Calculated properties

1. the gas-phase protolysis Hf(N(CH3)2)3Cp + CH3OH → Hf(N(CH3)2)3(CH3O) + CpH: ωB97M-V//ωB97X-D3(BJ) (remark: this method missed its lab check on activation energies; part of the path wasn't followed, so the barrier may be higher) ΔH‡ (298 K, singlet path, vs. separated reactants) 52.4 kJ mol⁻¹
2. gas-phase abstraction MoH2(EtCp)2 + NH2 → MoH(EtCp)2 + NH3: PBE0-D3(BJ)//ωB97X-D3(BJ) (remark: the same calculation in ωB97M-V missed its lab check on activation energies) enthalpy barrier at 298 K with respect to the free reactants on the doublet potential energy surface -15.7 kJ mol⁻¹
3. the gas-phase ligand exchange InCl3 + SiH(CH3)3 → InHCl2 + SiCl(CH3)3: ωB97M-V//ωB97X-D3(BJ) (remark: not checked against measurements) ΔH‡ (298 K, singlet path, vs. separated reactants) 45.2 kJ mol⁻¹
4. Ir(acac)(CO)2(g) + CH3SH(g) → Ir(CH3S)(CO)2(g) + Hacac(g), Hacac: acetylacetone (enol), acac: acetylacetonate: ωB97M-V//ωB97X-D3(BJ) (remark: this method missed its lab check on activation energies; the saddle lies below the separated products; part of the path wasn't followed, so the barrier may be higher) ΔH‡ (298 K, singlet path, vs. separated reactants) 29.9 kJ mol⁻¹
5. homogeneous gas-phase protolytic reaction between SiHClF2 and HF producing SiHF3 and HCl: PBE0-D3(BJ)//ωB97X-D3(BJ) (remark: the same calculation in ωB97M-V missed its lab check on activation energies) ΔH‡ (298 K, singlet path, vs. separated reactants) 91.7 kJ mol⁻¹
6. gas-phase abstraction by H from Zr(N(CH3)2)4, giving Zr(CH3NCH2)(N(CH3)2)3 + H2: PBE0-D3(BJ)//ωB97X-D3(BJ) (remark: the same calculation in ωB97M-V missed its lab check on activation energies) enthalpy barrier at 298 K with respect to the free reactants on the doublet potential energy surface -5.2 kJ mol⁻¹
7. oxidative addition IrH(CO)3(g) + CH4(g) → IrH2(CH3)(CO)3(g): ωB97M-V//ωB97X-D3(BJ) (remark: this method missed its lab check on activation energies) ΔH‡ (298 K, singlet path, vs. separated reactants) 90.0 kJ mol⁻¹
8. insertion SiF4(g) + SiF2(g) → SiF3SiF3(g): ωB97M-V//ωB97X-D3(BJ) (remark: this method missed its lab check on activation energies) ΔH‡ (298 K, singlet path, vs. separated reactants) 82.9 kJ mol⁻¹
9. gas-phase reaction Hf(CH3O)3Cp + SiH(OSiH3)3 → Hf(Si(OSiH3)3)(CH3O)3 + CpH, second reactant: a molecular model of a hydride; surface modeled: silica: PBE0-D3(BJ)//ωB97X-D3(BJ) (remark: not checked against measurements; another of the model's groups binds in the highest saddle, which may lie too low) ΔH‡ (298 K, singlet path, vs. separated reactants) 224.3 kJ mol⁻¹
10. the gas-phase ligand exchange InH2Cl + SiH4 → InH3 + SiH3Cl: PW6B95-D3(BJ)//ωB97X-D3(BJ) (remark: not checked against measurements) ΔH‡ (298 K, singlet path, vs. separated reactants) 72.4 kJ mol⁻¹
11. homogeneous gas-phase protolytic reaction between Hf(NH2)I3 and NH3 producing Hf(NH2)2I2 and HI: ωB97M-V//ωB97X-D3(BJ) (remark: this method missed its lab check on activation energies; the saddle lies below the separated products) ΔH‡ (298 K, singlet path, vs. separated reactants) 59.2 kJ mol⁻¹
12. gas-phase formation of CuH and GeH3Cl from CuCl and GeH4 via ligand exchange: r2SCAN-D4//ωB97X-D3(BJ) (remark: not checked against measurements; the saddle lies below the separated products) ΔH‡ (298 K, singlet path, vs. separated reactants) -36.7 kJ mol⁻¹
13. the gas-phase oxidative addition IrCl3 + HI → IrHCl3I: PBE0-D3(BJ)//ωB97X-D3(BJ) (remark: the same calculation in ωB97M-V missed its lab check on activation energies; strong spin-orbit coupling is left out) enthalpy of activation at 298 K (triplet pathway, from separated reactants) -46.0 kJ mol⁻¹
14. gas-phase protolysis WH2Cp2 + CH3SH → WH2(CH3S)Cp + CpH: ωB97M-V//ωB97X-D3(BJ) (remark: this method missed its lab check on activation energies; the saddle lies below the separated products; part of the path wasn't followed, so the barrier may be higher) ΔH‡ (298 K, singlet path, vs. separated reactants) 147.2 kJ mol⁻¹
15. the gas-phase protolysis InH2F + H2 → InH3 + HF: PW6B95-D3(BJ)//ωB97X-D3(BJ) (remark: the same calculation in ωB97M-V missed its lab check on activation energies) ΔH‡ (298 K, singlet path, vs. separated reactants) 78.5 kJ mol⁻¹
16. the gas-phase protolysis BBr3 + H2O2 → BBr2OOH + HBr: PW6B95-D3(BJ)//ωB97X-D3(BJ) (remark: the same calculation in ωB97M-V missed its lab check on activation energies) ΔH‡ (298 K, singlet path, vs. separated reactants) 39.2 kJ mol⁻¹
17. the gas-phase protolysis Ni(CH2CHCH2)2 + CH3CH2OH → Ni(CH2CHCH2)(CH3CH2O) + CH3CHCH2: PBE0-D3(BJ)//ωB97X-D3(BJ) (remark: the same calculation in ωB97M-V missed its lab check on activation energies; the saddle lies below the separated products) ΔH‡ (298 K, singlet path, vs. separated reactants) 37.9 kJ mol⁻¹
18. the gas-phase addition RuOF4 + H2S → Ru(OH)(SH)F4: PW6B95-D3(BJ)//ωB97X-D3(BJ) (remark: not checked against measurements; spin-contaminated; a far lower saddle may exist) ΔH‡ (298 K, singlet path, vs. separated reactants) 116.8 kJ mol⁻¹
19. gas-phase formation of MoO2(CH3)Br and Ga(CH3)2Br from MoO2Br2 and Ga(CH3)3 via ligand exchange: ωB97M-V//ωB97X-D3(BJ) (remark: not checked against measurements) ΔH‡ (298 K, singlet path, vs. separated reactants) 2.1 kJ mol⁻¹
20. homogeneous gas-phase protolytic reaction between SnH3Cl and H2 producing SnH4 and HCl: ωB97M-V//ωB97X-D3(BJ) (remark: this method missed its lab check on activation energies) ΔH‡ (298 K, singlet path, vs. separated reactants) 191.6 kJ mol⁻¹
21. homogeneous gas-phase protolytic reaction between SiBr4 and CH3CH2OH producing SiBr3OCH2CH3 and HBr: r2SCAN-D4//ωB97X-D3(BJ) (remark: the same calculation in ωB97M-V missed its lab check on activation energies; part of the path wasn't followed, so the barrier may be higher) ΔH‡ (298 K, singlet path, vs. separated reactants) 44.3 kJ mol⁻¹
22. gas-phase addition W((CH3)3CN)2(N(CH3)2)2 + SiH2Cl2 → W(SiH2ClNC(CH3)3)((CH3)3CN)(N(CH3)2)2Cl: PBE0-D3(BJ)//ωB97X-D3(BJ) (remark: not checked against measurements) ΔH‡ (298 K, singlet path, vs. separated reactants) 22.1 kJ mol⁻¹
23. the gas-phase ligand exchange SnHCl + SiH4 → SnH2 + SiH3Cl: PBE0-D3(BJ)//ωB97X-D3(BJ) (remark: not checked against measurements) ΔH‡ (298 K, singlet path, vs. separated reactants) 53.4 kJ mol⁻¹
24. the gas-phase silylation HfI4 + SiH2Cl2 → Hf(SiHCl2)I3 + HI: ωB97M-V//ωB97X-D3(BJ) (remark: not checked against measurements) ΔH‡ (298 K, singlet path, vs. separated reactants) 174.6 kJ mol⁻¹